Task: estimate the hybrid DFT (HSE06) result for a near-interfacial V_O defect (neighbor substitution: 2 Hf → 2 Al) in the all-amorphous HfO<sub>2</sub>/In<sub>2</sub>O<sub>3</sub> heterostructure (at a depth of 0.0 Å in amorphous HfO<sub>2</sub> from interface 1) (remark: one site in one model; this method missed its lab check).
Answer: isotropic O-17 hyperfine coupling of the atom with the most spin (charge state +1) -55.4 MHz